We ran r²SCAN on BaCu9Ge4 (110) in I4/mcm (Ba termination above CuGe) and found that its work function is 2.0 eV. When a neutral O vacancy in BaTa4O6 in P4/mmm (site 1c at 0.5 0.5 0, O-rich) is calculated with r²SCAN, the defect formation enthalpy ΔHf is 5.9 eV.